Computed values

Interstitial Y in diamond cubic Si (Fd-3m) (charge 0, spin 3/2, about Td symmetry, nucleus: Si with 4 Si at 2.35 to 2.36 Å, 8.07 Å from the atom with the most spin, mean of 24 alike) was studied in DD-PBE0 on HSE06 geometries (remark: the ground state is unsure; probably depends on the cell's size; rough, as it's sensitive to the k-mesh; the isotropic part lacks core polarization), where its ²⁹Si isotropic hyperfine coupling constant equals -4.67 MHz and its anisotropic ²⁹Si hyperfine constant b (A∥ = a + 2b) equals -0.07 MHz.
Within HSE06, the point defect Ge<sub>N</sub> in beta-Si<sub>3</sub>N<sub>4</sub> (charge 0, spin 1/2, on the N site with 3 Si at a mean 1.73 Å, about C3h symmetry, nucleus: Si with 3 N at 1.71 to 1.73 Å and 1 Ge at 2.14 Å, 2.14 Å from the atom with the most spin, mean of 3 alike) (remark: this charge is never the stable one; the isotropic part lacks core polarization) is found to have a ²⁹Si isotropic hyperfine coupling constant of 32.5 MHz and an anisotropic ²⁹Si hyperfine constant b (A∥ = a + 2b) of 1.82 MHz.
Within PBEsol on HSE06 geometries, interstitial Li in alpha-quartz SiO2 (P3221) (charge 0, spin 1/2, about C1 symmetry, nucleus: Si with 4 O at 1.65 to 1.76 Å, with the most spin) (remark: this charge is never the stable one; its structure isn't quite that of the measured centre; the isotropic part lacks core polarization) is found to have a ²⁹Si isotropic hyperfine coupling constant of -944 MHz and an anisotropic ²⁹Si hyperfine constant b (A∥ = a + 2b) of -33.5 MHz.
The (Si<sub>Ga</sub>–Li<sub>Zn</sub>) defect complex in monoclinic ZnGaInO<sub>4</sub> (P2/m) (Ga and Zn ordered in rows, charge +1, spin 1/2, about C1 symmetry, nucleus: Si with 4 O at 1.64 to 1.68 Å, part of the defect, 5.08 Å from the atom with the most spin) was studied in DD-PBE0 on HSE06 geometries (remark: the isotropic part lacks core polarization), where its ²⁹Si isotropic hyperfine coupling constant equals 0.04 MHz and its anisotropic ²⁹Si hyperfine constant b (A∥ = a + 2b) equals -0.10 MHz.
Within PBEsol on HSE06 geometries, the (V<sub>Si</sub>–P<sub>Si</sub>) defect complex in 4H-SiC (P6<sub>3</sub>mc) (4H polytype, charge 0, spin 3/2, on the hexagonal site of Si and the quasi-cubic site of Si, about Cs symmetry, nucleus: Si with 4 C at 1.84 to 1.91 Å, 1.84 Å from the atom with the most spin, mean of 2 alike) (remark: the isotropic part lacks core polarization) is found to have a ²⁹Si isotropic hyperfine coupling constant of 7.65 MHz and an anisotropic ²⁹Si hyperfine constant b (A∥ = a + 2b) of -0.23 MHz.
The point defect Al<sub>Si</sub> in sinoite (Si<sub>2</sub>N<sub>2</sub>O) (charge +1, spin 1, about C1 symmetry, nucleus: Si with 1 O at 1.60 Å and 3 N at 1.70 to 1.77 Å, 1.77 Å from the atom with the most spin, mean of 2 alike) was studied in PBEsol on HSE06 geometries (remark: the isotropic part lacks core polarization), where its ²⁹Si isotropic hyperfine coupling constant equals 7.83 MHz and its anisotropic ²⁹Si hyperfine constant b (A∥ = a + 2b) equals -0.15 MHz.
The point defect Si<sub>Hf</sub> in monoclinic ordered Hf<sub>0.5</sub>Zr<sub>0.5</sub>O<sub>2</sub> (Pc) (polar orthorhombic phase, Hf and Zr in alternate (001) planes, charge -1, spin 1/2, about C1 symmetry, nucleus: Si with 3 O at 1.67 to 1.70 Å, part of the defect and with the most spin) was studied in r2SCAN on HSE06 geometries (remark: the isotropic part lacks core polarization), where its ²⁹Si isotropic hyperfine coupling constant equals -1685 MHz and its anisotropic ²⁹Si hyperfine constant b (A∥ = a + 2b) equals -58.0 MHz.
The (V<sub>Al</sub>–Si<sub>Al</sub>) defect complex in corundum (Al<sub>2</sub>O<sub>3</sub>) (charge -1, spin 1/2, about C1 symmetry, nucleus: Si with 6 O at 1.75 to 1.88 Å, part of the defect, 5.48 Å from the atom with the most spin) was studied in r2SCAN on HSE06 geometries (remark: the isotropic part lacks core polarization), where its ²⁹Si isotropic hyperfine coupling constant equals 0.31 MHz and its anisotropic ²⁹Si hyperfine constant b (A∥ = a + 2b) equals -0.09 MHz.